Computed values

Formula; System; Theory; Remark; Result
methylated amorphous SiO2 (a model of SiOCH), with 2.8 Si-CH3 and 1.4 OH per nm²; reaction O-H* + SiMe2(nOct)(NMe2) → O-SiMe2(nOct)* + HNMe2 (SiMe2(nOct)(NMe2) = (dimethylamino)dimethyl(octyl)silane), 2.90 nm² cell, gas at 10 Pa; transition-state theory on rev-vdW-DF2//r2SCAN+rVV10; "this method missed its lab check on sticking probabilities; one patch of a glass that a learned potential made; the slab may have a lower form"; "Ea(from adsorbed state, 250 °C) in the Arrhenius rate law 0.69 eV; log k (base 10, k in s⁻¹) for the surface reaction from the adsorbed state at 250 °C 5.1; log10(k_−1/s⁻¹) for the reverse step at 250 °C -0.6; log10 of the reactive uptake coefficient at 250 °C -7.1"
amorphous Al2O3 with 7.2 OH per nm²; reaction O-H* + SiH3Cl → O-SiH3* + HCl, 1.11 nm² cell, gas at 10 Pa; transition-state theory on HSE06-D3(BJ)//r2SCAN+rVV10; "r2SCAN+rVV10 missed its lab check on sticking probabilities; a higher saddle may lie on the way; includes a surface proton's move; one patch of a glass that a learned potential made; other bonds change too; the saddle may be that of another motion; the slab has a lower form"; "Ea(from adsorbed state, 250 °C) in the Arrhenius rate law 0.71 eV; log k (base 10, k in s⁻¹) for the surface reaction from the adsorbed state at 250 °C 5.6"
a-Si3N4 with an areal density of 4.3 per nm² for NH2 and 4.3 per nm² for NH; reaction N-H* + IMe → N* and (IMe·H)* (IMe = 1,3-dimethylimidazol-2-ylidene), lateral cell area 1.16 nm², under 10 Pa of gas; transition-state theory on optB88-vdW//r2SCAN+rVV10; "r2SCAN+rVV10 missed its lab check on sticking probabilities; its edge-sharing tetrahedra may be unusually reactive; one patch of a glass that a learned potential made; the slab has a lower form"; "Ea(from adsorbed state, 250 °C) in the Arrhenius rate law 0.38 eV; log k (base 10, k in s⁻¹) for the surface reaction from the adsorbed state at 250 °C 7.7; log10(k_−1/s⁻¹) for the reverse step at 250 °C 12.8; log₁₀ of the forward reaction rate per surface site (s⁻¹) at 250 °C, back reaction ignored 4.3"